the reaction Mo((CH3)3CN)2(N(CH3)2)(NH3)* → Mo((CH3)3CN)2(N(CH3)2)* + NH3* on Mo/N-terminated β-Mo2N(001) by harmonic transition-state theory on r2SCAN+rVV10//rev-vdW-DF2 (remark: the same calculation in rev-vdW-DF2 missed its lab check on barriers; the program warned about an electronic state; the barrier may be too low, as DFT didn't follow the whole path) -> lg(k_fwd/s⁻¹) at 200 °C 11.5, lg(k_fwd/s⁻¹) at 300 °C 11.7, lg(k_fwd/s⁻¹) at 400 °C 11.8, log10 of the site-normalized backward rate constant in s⁻¹ at unit coverages, 300 °C 5.2
amorphous InGaZnO4, O atom (bonded to 2 In and 2 Zn; 3.44 Å from the defect) at interstitial H (charge -1; as H on metal; nearest metals Zn at 1.6 Å, In at 2.0 Å, Zn at 2.5 Å, Zn at 2.5 Å and Ga at 3.0 Å) by HSE06 on r2SCAN geometries (remark: such values missed their lab check; a learned potential made the glass; usually not the lowest form at this charge) -> ¹⁷O QCC (C_Q) 2.30 MHz
amorphous Ga-Zn oxide (Ga:Zn = 5:1), O atom (bonded to 2 Ga and 1 Zn; to 3 Ga and 1 Zn without the defect; 1.90 Å from the defect) at an O vacancy (charge 0; the missing O was bonded to 3 Ga; nearest metals Ga at 1.5 Å, Ga at 1.6 Å, Ga at 2.2 Å, Ga at 3.4 Å and Ga at 3.7 Å) by r2SCAN meta-GGA (remark: not checked against measurements; a learned potential made the glass; with the core hole its sign may differ) -> O 1s XPS binding energy shift (initial-state approximation) referenced to the mean of all O sites in the defect-free film -0.21 eV, initial-state O 1s core-level binding energy shift relative to the same atom in the defect-free structure -0.11 eV
CuGe6Y2 (#38), structure optimized with r2SCAN, axes chosen so that c > a > b by HSE06 + Boltzmann transport with a constant mean free path (remark: the same calculation in r2SCAN missed its lab check) -> Hall carrier density at 295 K from the absolute value of the average Hall coefficient 0.724 ×10²² cm⁻³, μH(295 K) per nm of mean free path 3.43 cm²/Vs
m-HfO2, V_Hf–V_O center, charge -1, spin 1/2, on the O site with 3 Hf at a mean 2.08 Å, about C1 symmetry, nucleus: O with 3 Hf at 2.04 to 2.11 Å, 2.55 Å from the atom with the most spin by DD-PBE0 on HSE06 geometries (remark: this charge is never the stable one; the sign means little, as η is near 1) -> CQ(¹⁷O) -0.80 MHz
the aqueous cleavage of the Si-N bond of Si(NHSiH3)2(NH2)-NH2 (a cluster model of silicon nitride) by acid hydrolysis with H3O⁺, 3 further explicit waters, etchant at 1 mol/L, an alternative to the lowest path found, associative path by PBE0-D3(BJ)/SMD//B3LYP-D4 (remark: this method missed its lab check; ωB97M-V's Si-N barriers are far below those from measured etch rates) -> ΔG‡(25 °C, largest rise from reactants or any earlier minimum) 30.3 kJ/mol
Al (#225), cleavage fracture on a (111) plane decorated with Co_Al substitutional defects, 1 Co per 4 primitive in-plane unit cells (planar density 3.63 × 10¹⁴ cm⁻²), electrically neutral cell, fracture plane between layers initially 2.30 Å apart by r2SCAN meta-GGA -> maximum local magnetic moment at a rigid opening of 2.2 Å 1.50 μ_B, largest local moment μ_max in the unrelaxed, widely separated halves 1.51 μ_B
isolated Ar⁰–Ni⁰ atom pair, lowest state found, referenced to the free atoms by scalar-relativistic CCSD(T) (remark: not checked against measurements) -> interatomic potential at 2 Å 1.082 eV, interatomic potential at 2.2 Å 0.475 eV